[r2SCAN ΔSCF on r2SCAN+rVV10 geometries] Ge(100)-(2×1):H with H–Ge–Ge–H dimers, C atom (in C5H5Mg; bonded to H, 2 C and Mg; one of 5 alike) of the adsorbed product of the step Ge-H* + MgCp2 → Ge-Mg(C5H5)* + CpH, 0.78 nm⁻² coverage (remark: not checked against measurements; the product may have lower forms): carbon 1s core-electron binding energy shift (ΔCEBE) relative to the C site bonded to H, 2 C and Mg in a free magnesocene molecule = -0.46 eV, ΔEIS(C 1s) vs. C bonded to H, 2 C and Mg in gaseous MgCp2 = 0.73 eV, final-state effect on the C 1s BE shift, referenced to C bonded to H, 2 C and Mg in the gas-phase MgCp2 molecule = -1.19 eV
[HSE06 ΔSCF on r2SCAN+rVV10 geometries] bare Si0.5Ge0.5(100), with buckled dimers (p(2×2)), C atom (in C4H10Ga; bonded to 3 H and C; one of 2 alike) of reacted GaEt3 (split into C4H10Ga (on Ge) and C2H5 (on Si)), coverage 0.82 per nm² (remark: not checked against measurements; one random arrangement of the alloy; other products may be lower): carbon 1s core-electron binding energy shift (ΔCEBE) relative to the C site bonded to 3 H and one C in gaseous Ga(C2H5)3 = -0.84 eV
[HISS] vacant O site near the junction of GeO2 with the (110) surface of Ge, within a-GeO2, 0.3 Å beyond interface 1, first shell of 2 Ge (remark: one site in one model; the carrier is trapped on other atoms nearby; a charge may be bound only by the small cell; the same calculation in HSE06 missed its lab check): defect effective U parameter centered on charge state -1 = -3.27 eV
[LAK on r2SCAN geometries] In-Zn-O in the amorphous phase (In:Zn at. ratio 1:1), H atom (neighbours Zn at 1.60 Å (which has 3 O), Zn at 1.71 Å (3 O); nearest O at 2.83 and 2.91 Å) at an O vacancy holding one H (charge +1; as H on metal; the missing O was bonded to 1 In and 2 Zn; nearest metals Zn at 1.8 Å, Zn at 1.9 Å, In at 2.4 Å, In at 3.4 Å and Zn at 3.5 Å) (remark: such values missed their lab check, which had only other elements; a learned potential made the glass): ²H NMR quadrupolar coupling parameter C_Q = 0.065 MHz, electric field gradient asymmetry parameter = 0.50
[TASK] N on Si's site near the interface of SiO2 on Si(001), 1.5 Å into the Si from interface 2, at a site bonded to 2 O + 2 Si (remark: one site in one model; shallow levels aren't counted; a nearby site is lower; a lower state of another sort isn't counted; includes a wider rearrangement of the stack; its rebonding leaves an atom further out short of a bond): equilibrium charge state at EF = E_VBM of Si = 0.00 e, stable charge state with the Fermi level at the conduction band minimum of Si = -1 e
[DD-PBE0 on HSE06 geometries] m-hafnium dioxide, fluorine-lutetium pair (FO–LuHf), charge +1, spin 1/2, on the O site with 3 Hf at a mean 2.08 Å, about C1 symmetry, nucleus: O with 3 Hf at 2.06 to 2.17 Å, 2.52 Å from the atom with the most spin: isotropic part of the ¹⁷O hyperfine tensor = -26.7 MHz, ¹⁷O anisotropic HFCC A_aniso (A∥ = A_iso + 2A_aniso) = -29.2 MHz, ¹⁷O NQCC = -2.86 MHz, net unpaired spin inside the atomic Voronoi polyhedron = 0.177 electrons
[optB86b-vdW] monolayer of SnS2 atop a polar Ga2S3 monolayer isostructural with α-In2Se3, 1×1/1×1 stacking, polar layer strained to match, polarization pointing toward SnS2 on its tetrahedral side (remark: not checked against measurements; this method probably binds layers somewhat too strongly): interlayer cohesive energy = 19.61 meV/Å²
[r2SCAN ΔSCF on r2SCAN+rVV10 geometries] bare Ru(0001), surface Ru atom (bonded to 9 Ru, and to N of the adsorbate; level with the adsorbate-free surface's top heavy atom; one of 2 alike) beside the adsorbed product of the step SiMe3(NMe2) → SiMe3* + NMe2*, coverage 0.99 per nm² (remark: its lab check passed, but had no case like this; the product may have lower forms): EB(Ru 3d5/2) (EF = 0, calibrated to one experimental line) = 279.79 eV, EB(Ru 3d5/2) − EB(substrate Ru 3d5/2) = -0.21 eV, Ru 3d5/2 BE shift from the substrate line (initial-state part only) = -0.17 eV, screening component of the substrate-referenced ruthenium 3d5/2 binding-energy shift = -0.04 eV
[PBEsol on HSE06 geometries] wurtzite AlN in P63mc, Hf on Al's site, charge 0, spin 1/2, about Cs symmetry, nucleus: Al with 4 N at 1.87 to 1.90 Å, 5.33 Å from the atom with the most spin, mean of 2 alike: quadrupole coupling constant CQ(²⁷Al) = 2.07 MHz, net unpaired spin inside the atomic Voronoi polyhedron = 0.009 electrons
[GGA-PBEsol] Sn5 cluster on freestanding monolayer MoS2 with one in 16 top S atoms missing, no reaction with the surface (remark: the same calculation in r2SCAN+rVV10 missed its lab check; the flat form isn't level): energy of the heaped or upright form relative to the flat-lying form = -0.64 eV
[r2SCAN on r2SCAN+rVV10 geometries] clean (111) surface of palladium, intact adsorbed HfCp(NMe2)3, 0.95 nm⁻² coverage: work function of the adsorbate-covered surface = 3.31 eV
[DD-r2SCAN] monoclinic ZrO2 in P21/c, N on O's site next to Ta on Zr's site, in its lowest form at each charge (remark: the pair may not be bound; the supercell may bias an open shell's anisotropy; not checked against measurements): P_min (q = +3, EF at VBM), lowest principal value of the elastic dipole tensor Pij (P > 0 for expansion) = -6.9 eV, median eigenvalue of Pij for q = +3 and EF = Ev (positive = lattice expansion) = -1.7 eV, largest eigenvalue of the defect force-dipole tensor at charge +3, with the Fermi level at the valence band edge (positive when the defect expands the lattice) = 7.6 eV
[rev-vdW-DF2] TaCl* dissociation to Ta* + Cl* on Al-terminated Al3Ta(110) at a preadsorbed I density of 2.9 nm⁻², simulation cell of 1.4 nm² in the surface plane (remark: this method puts whole depositions too far uphill; an adsorbed state may be short-lived): ΔEr (each adsorbed species calculated separately) = 0.14 eV
[transition-state theory on PBEsol with r2SCAN+rVV10's prefactor] individual Zn atom on the (100) surface of W (remark: the same calculation in r2SCAN+rVV10 missed its lab check on barriers): hop frequency per pathway in the easiest direction at 25 °C = 0.10 s⁻¹, hop frequency per pathway in the easiest direction at 100 °C = 58 s⁻¹, hop frequency per pathway in the easiest direction at 250 °C = 78000 s⁻¹, hop frequency per pathway in the easiest direction at 400 °C = 4.3e+06 s⁻¹
[DD-PBE0 on HSE06 geometries] wurtzite GaN in P63mc, Be on Ga's site next to Mn on Ga's site, charge +1, spin 1, about Cs symmetry, nucleus: Ga with 4 N at 1.93 to 2.01 Å, 3.2 Å from the atom with the most spin, mean of 2 alike (remark: the isotropic part lacks core polarization): gallium-69 contact hyperfine constant = 20.6 MHz, anisotropic part (A∥ − a_iso)/2 of the ⁶⁹Ga hyperfine interaction = 2.04 MHz
[optB88-vdW//rev-vdW-DF2] MoCl4 adsorbed on Mo(321) precovered with 5.4 Al per nm², 1.11 nm² cell (remark: the same calculation in rev-vdW-DF2 missed its lab check on clean surfaces; it may split as it lands): adsorption energy ΔE_ads (exothermic negative) = -4.55 eV